Computed values

With HSE06 hybrid DFT, we obtain for Mn interstitial migration in bixbyite In<sub>2</sub>O<sub>3</sub> (Ia-3) (q = +3, unpaired electrons: 4) (remark: r2SCAN's barrier changed by +0.40 eV from the smaller supercell to the larger, so it may not be converged in the cell's size) an energy barrier for three-dimensional migration of 0.74 eV.

Calculations on C<sub>4</sub>H<sub>9</sub>CuNO<sub>3</sub> (P2<sub>1</sub>/c) with HSE06 hybrid DFT yield a calculated electronic band gap of a single layer of 4.15 eV.

With HSE06 hybrid DFT, we obtain for Sb vacancy in Sr3SbBO3 (P63/mmc) a transition level ε(2+/1+) measured from the VBM of 0.84 eV, a transition level ε(2+/1+) measured down from the CBM of 2.08 eV, a transition level ε(1+/0) measured from the VBM of 2.54 eV, a donor ionization energy (1+/0) of 0.38 eV, an acceptor ionization energy (0/1-) of 2.89 eV and a transition level ε(0/1-) measured down from the CBM of 0.03 eV.

Calculations on the (010) surface of 6-MnP4 (P-1) (ending in MnP4 over MnP2, from the bulk band edges) with HSE06 hybrid DFT yield an electron affinity of 3.95 eV.

With r2SCAN meta-GGA, we obtain for a complex of a Sn dopant on a Ga site and a vacancy on the In sublattice in InGaZnO<sub>4</sub> (P2/m) (ordered mixed crystal) (remark: Sn_Ga–v_In(-1) can rearrange into a lower defect; Sn_Ga–v_In can rearrange into a lower defect) an E<sub>b</sub> (> 0 is attractive) for (Sn<sub>Ga</sub>-V<sub>In</sub>)<sup>1-</sup> formed from Sn<sub>Ga</sub><sup>1+</sup> + V<sub>In</sub><sup>2-</sup> of 0.71 eV.

With r2SCAN+rVV10, we obtain for BiSiSe3 (R-3) a calculated electronic band gap of a single layer of 1.83 eV, a calculated smallest direct gap of the isolated layer of 2.11 eV and a calculated monolayer bandgap with SOC of 1.26 eV.

With r2SCAN with HSE06 band edges, we obtain for a Sm dopant on a Pd site in MgPd<sub>2</sub>PtO<sub>6</sub> (Cmmm) (in equilibrium with the host's decomposition products) a ΔE<sub>f</sub>(q = 0) with the Fermi energy at the VBM of 2.31 eV and a ΔE<sub>f</sub>(q = -1) with the Fermi energy at the VBM of 2.33 eV.

With r2SCAN+rVV10, we obtain for the (100) surface of Cd8Te7Se (F-43m) (ending in half a plane of Cd over 4 Te, from the bulk band edges) an electron affinity of 4.34 eV.